According to r²SCAN + spin-orbit coupling, CB electrons in melilite-type ZnSr2Ge2OS6 has a S (900 K, doping 1e+18 cm⁻³) of -540 uV/K, a S (900 K, doping 1e+19 cm⁻³) of -346 uV/K, a S (900 K, doping 1e+20 cm⁻³) of -184 uV/K and a S (900 K, doping 1e+21 cm⁻³) of -70 uV/K. At the r²SCAN+rVV10 level, triclinic scandium thiophosphate (P-1) (600 K) shows a median speed of heat-carrying phonons along the lowest-κ direction of 1.5 km s⁻¹ and a median lifetime of heat-carrying phonons along the direction of lowest thermal conductivity of 11 ps. According to DFT-r2SCAN, tetragonal CdLaSbO (P4/nmm) (300 K) has a force from third-order IFCs as % of that from second-order IFCs at classical thermal displacements of 19, a percentage share of four-phonon interactions in the scattering of heat-conducting phonons of 9 and a wave-like tunneling share of κL in percent of 5. According to DFT-r2SCAN, trigonal CaMgSnF6 (calcium magnesium tin fluoride) (P312) (remark: has imaginary modes; without LO-TO splitting) has a highest Γ-point phonon frequency of 414 1/cm. According to DFT-r2SCAN, the Fe 2p core level of Fe3Ge (Fm-3m) (reference: LaFePO, in space group 129) has a Fermi-referenced EB of 707.03 eV, a BE shift of 0.23 eV, an initial-state BE shift of 0.15 eV and a final-state contribution to the CLS of 0.08 eV. At the DFT-r2SCAN level, AlZnAg2F7 weberite shows a dω/dP of the highest-frequency phonon of 10.1 cm-1/GPa, a −∂ln ν/∂ln V for the topmost phonon mode of 1.42, a minimum Grüneisen coefficient of vibrational modes with wavenumbers of at least 50 cm-1 of -2.0 and a bulk modulus (K) of 87 GPa. At the HSE06 + spin-orbit coupling level, holes in CsLiBr2 (P4/nmm) shows a S (900 K, doping 1e+18 cm⁻³) of 744 uV/K, a S (900 K, doping 1e+19 cm⁻³) of 546 uV/K, a S (900 K, doping 1e+20 cm⁻³) of 348 uV/K and a S (900 K, doping 1e+21 cm⁻³) of 153 uV/K. At the r²SCAN+rVV10 level, TlSmS2 (R-3m) shows a volume per atom of 27 Å3/atom. At the DFT-HSE06 level, cubic ZrO2 (Fm-3m) shows a high-frequency relative permittivity of 4.91, a refractive index (RI) of 2.22, a n_max − n_min of 0.000, a sub-gap reflectivity R of 0.143 and a clamped-ion polarisability of 4.45 Å³ per formula unit. As measured, it has an electronic permittivity of 4.8 (cubic) and a refractive index of 2.16 (cubic, single crystal, at 589 nm, synthetic cubic zirconia gem). As measured, ZrO2 (baddeleyite, P21/c) has a size of the birefringence of 0.07 (single crystal, at 589 nm). According to DFT-r2SCAN, monoclinic dialuminum triselenide (Cc) (remark: signs depend on the cell's orientation) has a second-harmonic generation coefficient d33 of 19.0 pm/V, a second-harmonic generation coefficient d12 of 12.8 pm/V, a second-harmonic generation coefficient d11 of -12.1 pm/V, a second-harmonic generation coefficient d32 of -8.13 pm/V, a second-harmonic generation coefficient d31 of -6.19 pm/V and a second-harmonic generation coefficient d13 of 1.49 pm/V. At the r²SCAN+rVV10 level, Ca2Sb (I4/mmm) shows a Ca RMS displacement per axis at 298 K of 0.110 Å and a Sb RMS displacement per axis at 298 K of 0.096 Å. According to DFT-r2SCAN, rhombohedral Ba3Tm4O9 (barium thulium oxide) (R32) has a vibrational free energy at 50 K of 47 meV per atom, a vibrational free energy at 100 K of 43 meV per atom, a vibrational free energy at 200 K of 27 meV per atom, a vibrational free energy at 298 K of 2 meV per atom, a vibrational free energy at 600 K of -114 meV per atom and a vibrational free energy at 1000 K of -326 meV per atom. According to r²SCAN+rVV10, hexagonal ordered MoSe0.5S1.5 (P-6m2) has a dω/dP of the highest-frequency phonon of 3.1 cm-1/GPa, a −∂ln ν/∂ln V for the topmost phonon mode of 0.27, a minimum Grüneisen coefficient of vibrational modes with wavenumbers of at least 50 cm-1 of 0.17 and a bulk modulus (K) of 40 GPa. According to HSE06 + spin-orbit coupling, holes in tetragonal RuGa3 intermetallic (P42/mnm) has a maximum PF/τ at room temperature of 10 ×10¹⁰ W/(m K² s), a maximum PF/τ at 600 K of 28 ×10¹⁰ W/(m K² s) and a maximum PF/τ at 900 K of 54 ×10¹⁰ W/(m K² s). According to DFT-r2SCAN, Ca10(PO4)6Te (P-3) has a first moment of the normalized calcium partial phonon density of states of 205 1/cm, a first moment of the normalized phosphorus partial phonon density of states of 640 1/cm, a first moment of the normalized oxygen partial phonon density of states of 490 1/cm and a first moment of the normalized tellurium partial phonon density of states of 109 1/cm. At the r²SCAN + spin-orbit coupling level, CB electrons in monoclinic Sr2Sc2O5 (strontium scandium oxide) (C2/m) shows a S (600 K, doping 1e+18 cm⁻³) of -641 uV/K, a S (600 K, doping 1e+19 cm⁻³) of -443 uV/K, a S (600 K, doping 1e+20 cm⁻³) of -251 uV/K and a S (600 K, doping 1e+21 cm⁻³) of -105 uV/K. At the HSE06 + spin-orbit coupling level, holes in tetragonal Mg2Ca2As2O (I4/mmm) shows a maximum PF/τ at room temperature of 13 ×10¹⁰ W/(m K² s), a maximum PF/τ at 600 K of 50 ×10¹⁰ W/(m K² s) and a maximum PF/τ at 900 K of 93 ×10¹⁰ W/(m K² s). At the DFT-r2SCAN level, D022 titanium trialuminide (600 K) shows a force from third-order IFCs as % of that from second-order IFCs at classical thermal displacements of 18, a percentage share of four-phonon interactions in the scattering of heat-conducting phonons of 29 and a wave-like tunneling share of κL in percent of 2. At the r²SCAN + spin-orbit coupling level, CB electrons in monoclinic RhSbP (P21/c) (remark: The undoped crystal's own electrons and holes change the coefficient by 10 μV/K or more up to 10¹⁹ per cm³ at 600 K and up to 10²⁰ at 900 K, and the second set's often at heavier doping and lower temperature too. Those values, of which some even have their sign reversed, hang on the gap, and on giving electrons and holes the same relaxation time. r2SCAN usually makes a gap too narrow. HSE06 gives these bands a gap of 0.71 eV) shows a (PF/τ)_max (300 K, abs(S) ≥ 100 μV/K) of 24 ×10¹⁰ W/(m K² s). According to r²SCAN+rVV10, trigonal CsBiSnCl6 (cesium bismuth tin chloride) (P312) (remark: has imaginary modes; without LO-TO splitting) has a highest Γ-point phonon frequency of 246 1/cm. According to r²SCAN+rVV10, tungstenite (tungsten(IV) sulfide) (P63/mmc) has a specific heat capacity at room temperature of 0.255 J/g·K. At the r²SCAN + spin-orbit coupling level, CB electrons in orthorhombic tin(II) sulfate (Pnma) shows a S (300 K, doping 1e+18 cm⁻³) of -554 uV/K, a S (300 K, doping 1e+19 cm⁻³) of -357 uV/K, a S (300 K, doping 1e+20 cm⁻³) of -172 uV/K and a S (300 K, doping 1e+21 cm⁻³) of -62 uV/K. At the DFT-r2SCAN level, LuPrO3 perovskite (remark: 4f levels left out) shows an energy above the convex hull of 0.0 meV per atom and a ρ of 8.37 g/cm^3. At the r²SCAN+rVV10 level, tetragonal In2Se5 (indium selenide) (I4/m) shows an In RMS displacement per axis at 0 K of 0.044 Å and a Se RMS displacement per axis at 0 K of 0.046 Å. At the r²SCAN+rVV10 level, beta-gold monoselenide (C2/m) (remark: may be too low, without LO-TO splitting) shows a high-frequency edge of the phonon DOS of 237 1/cm. At the DFT-r2SCAN level, rhombohedral Mg2GaVO6 (magnesium gallium vanadium oxide) (R3) shows a NLO coefficient d_powder of 8.92 pm/V, a largest nonlinear optical coefficient d with fundamental and second harmonic polarised in the same direction of 12.3 pm/V and a Miller's delta of 0.170 pm/V. According to HSE06 + spin-orbit coupling, CB electrons in orthorhombic CdC10N2H8I2 (Cmmm) has a maximum PF/τ at room temperature of 5.2 ×10¹⁰ W/(m K² s), a maximum PF/τ at 600 K of 7.7 ×10¹⁰ W/(m K² s) and a maximum PF/τ at 900 K of 8.7 ×10¹⁰ W/(m K² s). According to r²SCAN + spin-orbit coupling, holes in monoclinic magnesium hydrogen selenite (P21/c) (remark: The holes are so heavy that they may hop rather than move in bands, which the calculation assumes) has a S (900 K, doping 1e+18 cm⁻³) of 833 uV/K, a S (900 K, doping 1e+19 cm⁻³) of 635 uV/K, a S (900 K, doping 1e+20 cm⁻³) of 436 uV/K and a S (900 K, doping 1e+21 cm⁻³) of 236 uV/K. According to r²SCAN+rVV10, příbramite (copper antimony diselenide) (Pnma) (300 K) has a frequency at 50% cumulative lattice thermal conductivity of 29 1/cm and a frequency at 90% cumulative lattice thermal conductivity of 62 1/cm. According to DFT-r2SCAN, orthorhombic Sr4RhTaO8 (strontium rhodium tantalum oxide) (Cmmm) has a vibrational free energy at 50 K of 55 meV per atom, a vibrational free energy at 100 K of 53 meV per atom, a vibrational free energy at 200 K of 41 meV per atom, a vibrational free energy at 298 K of 20 meV per atom, a vibrational free energy at 600 K of -83 meV per atom and a vibrational free energy at 1000 K of -275 meV per atom. According to HSE06 + spin-orbit coupling, CB electrons in monoclinic ordered ZnSnSb0.5As1.5 (C2) has a S (600 K, doping 1e+18 cm⁻³) of -214 uV/K, a S (600 K, doping 1e+19 cm⁻³) of -114 uV/K and a S (600 K, doping 1e+20 cm⁻³) of -98 uV/K. At the DFT-r2SCAN level, hexagonal LaK3Te2O9 (P63/mmc) shows a bulk modulus (K) of 90 GPa.